When a (010) slab of strontium gallium phosphide (SrGaP) in Pnma, No. 62 (film thickness 9.1 Å) is calculated with DFT (r2SCAN), the work function is 3.3 eV. We ran DFT (r2SCAN) on the (101) surface of CaNi4Si2 in I4/mcm (7.6 Å film) and found that its work function is 3.8 eV. We ran vdW-DF-cx on the (001) surface of HfCrP in Pnma (11.2 Å film) and found that its work function is 3.7 eV. We ran r2SCAN+D3(BJ)-ATM on a sheet of TaTe5 in Cmcm (2 layers) (remark: doubtful) and found that its work function is 4.2 eV. We ran DFT (PBEsol) on a (101)-oriented slab of Mg-Pd-Sn compound Mg2PdSn2 (thickness t ≈ 9 Å (ordered-cell indices), Cd substitution at the outermost Mg sites) and found that its work function is 4.0 eV. When AuAsTe(010) surface in Cm, No. 8 (film thickness 8.0 Å) is calculated with DFT (PBEsol), the work function is 4.6 eV. We ran DFT (r2SCAN) on a (100) slab of vanadium nitride (V8N) in P4_2/mnm, No. 136 (film thickness 12.9 Å) and found that its work function is 4.8 eV. When a (110) slab of Ti-Ir-Zn-Ga compound TiIrZnGa in F-43m, No. 216 (film thickness 8.6 Å) is calculated with hybrid DFT (HSE06) (remark: doubtful), the work function is 4.6 eV. When a (101) slab of Sc-Ir-Zn compound Sc3Ir2Zn in P4/mmm, No. 123 (film thickness 9.1 Å) is calculated with HSE12, the work function is 3.4 eV. We ran r2SCAN+SOC on the (100) surface of Ag5Al3 in C2/m (13.9 Å film) and found that its work function is 4.3 eV. When a (10-11) slab of Mg-Zr compound Mg3Zr2 in R-3m, No. 166 (film thickness 11.0 Å) is calculated with hybrid DFT (HSE06), the work function is 3.7 eV. When a (311) slab of Mo-Cr compound MoCr in Fd-3m, No. 227 (film thickness 5.4 Å) is calculated with DFT (r2SCAN), the work function is 4.0 eV. When a (110) slab of Ti-Fe-Ir-Ga compound TiFeIrGa in F-43m, No. 216 (film thickness 4.2 Å) is calculated with hybrid DFT (HSE06) (remark: doubtful: this k-mesh is coarse for a metal), the work function is 4.4 eV. When a (10-10) slab of Zr-Co-Ni-Al compound Zr3CoNi2Al3 in P-62m, No. 189 (film thickness 17.6 Å) is calculated with HSE12, the work function is 3.7 eV. We ran DFT (PBEsol) on a (10-10) slab of Ta-Pt-Al compound Ta2PtAl3 in P6_3/mmc, No. 194 (film thickness 13.4 Å) and found that its work function is 4.1 eV. When a (100) slab of Au-Ag-Sn compound Au4Ag3Sn2 in C2/m, No. 12 (film thickness 8.7 Å) is calculated with hybrid DFT (HSE06) (remark: doubtful), the work function is 4.3 eV. We ran DFT (r2SCAN) on a (100) slab of copper indium iron selenide (Cu2InFeSe4) in I-42m, No. 121 (film thickness 14.1 Å) and found that its work function is 5.2 eV. When YB2C(100) surface in Pbam, No. 55 (film thickness 10.0 Å) is calculated with DFT-LDA, the work function is 2.8 eV. We ran r2SCAN+D3(BJ) on a nanosheet of niobium(IV) fluoride in I4/mmm, No. 139 (thickness of 2 layers) and found that its work function is 5.2 eV. We ran optB88-vdW on a (100) slab of Ti-Co compound TiCo5 in Cmmm, No. 65 (film thickness 5.2 Å) (remark: doubtful) and found that its work function is 4.2 eV. We ran DFT-LDA on a (001) slab of tantalum aluminum carbide (Ta3Al2C) in P4_132, No. 213 (film thickness 5.3 Å) and found that its work function is 3.9 eV. When a (010)-oriented slab of Au-Ag-Sn compound Au6Ag5Sn (~9 Å thick ({11-20} of the parent hexagonal lattice)) is calculated with hybrid DFT (HSE06), the work function is 4.3 eV. When a (010) slab of Ba-Zn-Ga compound BaZnGa in Pnma, No. 62 (film thickness 9.7 Å) is calculated with hybrid DFT (HSE06), the work function is 2.4 eV. We ran r2SCAN+D3(BJ)-ATM on a neutral Se vacancy (next to 1 Sn and 2 Ti) in a sheet of TiSn2Pt2Se10 (30-atom cell) and found that its work function is 4.9 eV. When a (110) slab of Y-Pt-Ag compound Y2PtAg in P4/mmm, No. 123 (film thickness 9.9 Å) is calculated with DFT (r2SCAN), the work function is 3.2 eV. We ran DFT (PBEsol) on a (100)-oriented slab of Pd-Au compound Pd5Au7 (thickness ≈ 13 Å, indexed as {10-12} in the underlying hexagonal cell, Ni substituted for the outermost Au) and found that its work function is 5.2 eV. When a (001) slab of Hf-Ta compound Hf2Ta3 in C2/m, No. 12 (film thickness 8.7 Å) is calculated with DFT (r2SCAN), the work function is 3.4 eV. We ran DFT (PBEsol) on a (100)-oriented slab of Ta-Co-Ni compound TaCoNi2 (film thickness ~7 Å) and found that its work function is 4.6 eV. When a nanosheet of ordered Zr0.25Ti0.75Se2 in R-3m, No. 166 (thickness of 2 layers) is calculated with rVV10, the work function is 5.5 eV. When a (100) slab of Y-Zn-Ga compound YZnGa3 in I4mm, No. 107 (film thickness 10.4 Å) is calculated with DFT (r2SCAN), the work function is 4.1 eV. We ran DFT (PBEsol) on the (11-20) surface of InSnBi in P3m1 (3.4 Å film) and found that its work function is 4.1 eV. When substitutional tellurium on the antimony site (Te_{Sb}) in a sheet of SbSeO (sublattice concentration 1/10) is calculated with hybrid DFT (HSE06), the work function is 5.3 eV.